{"compound": "monoclinic La₄CoAu₂", "space_group": "C2/m", "method": "DFT (r2SCAN)", "lanthanum 5d occupation number per atom": 2.2, "band center ε_5d − E_F of occupied La states [eV]": -1.76, "lanthanum 4f occupation number per atom": 0.2, "band center ε_4f − E_F of occupied La states [eV]": -1.60, "cobalt 3d occupation number per atom": 8.0, "band center ε_3d − E_F of occupied Co states [eV]": -1.68}
{"compound": "K2Al2Sb2O7", "space_group": "P-3m1", "method": "DFT (r2SCAN)", "antimony 5p occupation number per atom": 1.7, "antimony 5p band centre (filled states only, valence band top at zero) [eV]": -2.82, "oxygen 2p occupation number per atom": 5.2, "oxygen 2p band centre (filled states only, valence band top at zero) [eV]": -2.11}
{"compound": "Y10Ga3Sb3", "space_group": "P-62m", "method": "DFT (r2SCAN)", "yttrium 4d occupation number per atom": 2.0, "band center ε_4d − E_F of occupied Y states [eV]": -1.68, "gallium 4s occupation number per atom": 1.2, "band center ε_4s − E_F of occupied Ga states [eV]": -5.98, "gallium 4p occupation number per atom": 2.6, "band center ε_4p − E_F of occupied Ga states [eV]": -1.33}
{"compound": "orthorhombic Ca₂AgGeSi₂", "space_group": "Fmmm", "method": "DFT (r2SCAN)", "silicon 3p occupation number per atom": 3.5, "band center ε_3p − E_F of occupied Si states [eV]": -3.19}
{"compound": "trigonal ZnGeTeO₆", "space_group": "P3̄1c", "method": "DFT (r2SCAN)", "tellurium 5s occupation number per atom": 0.7, "tellurium 5s band centre (filled states only, valence band top at zero) [eV]": -9.57, "tellurium 5p occupation number per atom": 1.2, "tellurium 5p band centre (filled states only, valence band top at zero) [eV]": -5.26, "oxygen 2p occupation number per atom": 5.0, "oxygen 2p band centre (filled states only, valence band top at zero) [eV]": -2.55}
{"compound": "monoclinic Hf₄Co₂Bi₅", "space_group": "P2/m", "method": "r2SCAN+rVV10", "hafnium 5d occupation number per atom": 3.0, "band center ε_5d − E_F of occupied Hf states [eV]": -2.57, "cobalt 3d occupation number per atom": 7.9, "band center ε_3d − E_F of occupied Co states [eV]": -2.26, "bismuth 6s occupation number per atom": 1.8, "band center ε_6s − E_F of occupied Bi states [eV]": -10.92}
{"compound": "NaNi2H3S2O10", "space_group": "C2/m", "method": "r2SCAN+U", "nickel 3d occupation number per atom": 8.2, "nickel 3d band centre (filled states only, valence band top at zero) [eV]": -2.64, "hydrogen 1s occupation number per atom": 0.3, "hydrogen 1s band centre (filled states only, valence band top at zero) [eV]": -7.58, "sulfur 3p occupation number per atom": 1.2, "sulfur 3p band centre (filled states only, valence band top at zero) [eV]": -6.79}
{"compound": "cubic La₂Ir₂O₇", "space_group": "Fd3̄m", "method": "DFT (r2SCAN)", "lanthanum 5d occupation number per atom": 1.1, "band center ε_5d − E_F of occupied La states [eV]": -4.69, "lanthanum 4f occupation number per atom": 0.2, "band center ε_4f − E_F of occupied La states [eV]": -3.59, "iridium 5d occupation number per atom": 6.7, "band center ε_5d − E_F of occupied Ir states [eV]": -3.25}
{"compound": "C8H12Cl2N6O4", "space_group": "C2/c", "method": "r2SCAN+rVV10", "nitrogen 2p occupation number per atom": 4.2, "nitrogen 2p band centre (filled states only, valence band top at zero) [eV]": -6.22, "chlorine 3p occupation number per atom": 5.1, "chlorine 3p band centre (filled states only, valence band top at zero) [eV]": -3.87}
{"compound": "Rh2In9", "space_group": "P21/c", "method": "DFT (r2SCAN)", "rhodium 4d occupation number per atom": 8.5, "band center ε_4d − E_F of occupied Rh states [eV]": -2.70, "indium 5s occupation number per atom": 1.1, "band center ε_5s − E_F of occupied In states [eV]": -5.48, "indium 5p occupation number per atom": 1.9, "band center ε_5p − E_F of occupied In states [eV]": -3.72}
{"compound": "cubic La₄RuAg", "space_group": "F4̄3m", "method": "DFT (r2SCAN)", "lanthanum 5d occupation number per atom": 2.2, "band center ε_5d − E_F of occupied La states [eV]": -1.49, "lanthanum 4f occupation number per atom": 0.2, "band center ε_4f − E_F of occupied La states [eV]": -1.40, "ruthenium 4d occupation number per atom": 7.3, "band center ε_4d − E_F of occupied Ru states [eV]": -2.17}
{"compound": "rhombohedral RbScIn₂Br₆", "space_group": "R3̄", "method": "r2SCAN+rVV10", "bromine 4p occupation number per atom": 5.4, "bromine 4p band centre (filled states only, valence band top at zero) [eV]": -2.04}
{"compound": "triclinic C₂₀H₂₀N₂O₆", "space_group": "P1̄", "method": "r2SCAN+rVV10", "carbon 2p occupation number per atom": 2.6, "carbon 2p band centre (filled states only, valence band top at zero) [eV]": -5.71, "hydrogen 1s occupation number per atom": 0.7, "hydrogen 1s band centre (filled states only, valence band top at zero) [eV]": -6.48, "oxygen 2p occupation number per atom": 4.5, "oxygen 2p band centre (filled states only, valence band top at zero) [eV]": -4.71}
{"compound": "monoclinic LaAgSe₂", "space_group": "Pm", "method": "r2SCAN+rVV10", "silver 4d occupation number per atom": 9.8, "silver 4d band centre (filled states only, valence band top at zero) [eV]": -3.84, "lanthanum 5d occupation number per atom": 1.8, "lanthanum 4f occupation number per atom": 0.2, "lanthanum 4f band centre (filled states only, valence band top at zero) [eV]": -1.70, "selenium 4p occupation number per atom": 4.7}
{"compound": "CuAgGa4", "space_group": "P4/mmm", "method": "DFT (r2SCAN)", "gallium 4p occupation number per atom": 2.1, "band center ε_4p − E_F of occupied Ga states [eV]": -3.68}
{"compound": "hexagonal Cs₆CrAs₄", "space_group": "P6₃mc", "method": "r2SCAN+rVV10", "cesium 5p occupation number per atom": 5.9, "cesium 5p band centre (filled states only, valence band top at zero) [eV]": -9.98, "chromium 3d occupation number per atom": 5.1, "chromium 3d band centre (filled states only, valence band top at zero) [eV]": -2.15, "arsenic 4s occupation number per atom": 1.7, "arsenic 4s band centre (filled states only, valence band top at zero) [eV]": -9.81}
{"compound": "triclinic C₁₈H₂₈Br₂O₂", "space_group": "P1̄", "method": "r2SCAN+rVV10", "bromine 4p occupation number per atom": 5.0, "bromine 4p band centre (filled states only, valence band top at zero) [eV]": -2.91}
{"compound": "C13H13NO3S", "space_group": "P-1", "method": "r2SCAN+rVV10", "carbon 2p occupation number per atom": 2.9, "carbon 2p band centre (filled states only, valence band top at zero) [eV]": -4.68, "hydrogen 1s occupation number per atom": 0.7, "hydrogen 1s band centre (filled states only, valence band top at zero) [eV]": -5.82, "oxygen 2p occupation number per atom": 4.6, "oxygen 2p band centre (filled states only, valence band top at zero) [eV]": -4.14}
{"compound": "monoclinic ordered Ba₁.₅Sr₀.₅LaTe₃", "space_group": "C2/m", "method": "r2SCAN+rVV10", "barium 5p occupation number per atom": 6.0, "band center ε_5p − E_F of occupied Ba states [eV]": -14.67, "lanthanum 5d occupation number per atom": 2.1, "lanthanum 4f occupation number per atom": 0.2, "band center ε_4f − E_F of occupied La states [eV]": -2.66, "tellurium 5s occupation number per atom": 1.8}
{"compound": "rhombohedral Li₂Ba₂TeO₆", "space_group": "R3̄m", "method": "DFT (r2SCAN)", "oxygen 2p occupation number per atom": 5.3, "oxygen 2p band centre (filled states only, valence band top at zero) [eV]": -1.82}
{"compound": "monoclinic CsNaZnI₄", "space_group": "P2₁/m", "method": "r2SCAN+rVV10", "cesium 5p occupation number per atom": 6.0, "cesium 5p band centre (filled states only, valence band top at zero) [eV]": -7.56, "zinc 3d occupation number per atom": 10, "zinc 3d band centre (filled states only, valence band top at zero) [eV]": -6.10, "iodine 5p occupation number per atom": 5.6, "iodine 5p band centre (filled states only, valence band top at zero) [eV]": -1.31}
{"compound": "LaAg2Al", "space_group": "Pnma", "method": "DFT (r2SCAN)", "lanthanum 5d occupation number per atom": 2.3, "band center ε_5d − E_F of occupied La states [eV]": -2.10, "lanthanum 4f occupation number per atom": 0.1, "band center ε_4f − E_F of occupied La states [eV]": -1.86, "silver 4d occupation number per atom": 9.7, "band center ε_4d − E_F of occupied Ag states [eV]": -5.26}
{"compound": "tetragonal LaIr₄Si₂", "space_group": "P4₂/mnm", "method": "DFT (r2SCAN)", "silicon 3p occupation number per atom": 2.8, "band center ε_3p − E_F of occupied Si states [eV]": -4.57}
{"compound": "rhombohedral K₂TlLaI₆", "space_group": "R3", "method": "r2SCAN+rVV10", "potassium 3p occupation number per atom": 6.0, "potassium 3p band centre (filled states only, valence band top at zero) [eV]": -12.82, "thallium 6s occupation number per atom": 2.0, "thallium 6s band centre (filled states only, valence band top at zero) [eV]": -3.71, "thallium 6p occupation number per atom": 0.9, "lanthanum 5d occupation number per atom": 1.7}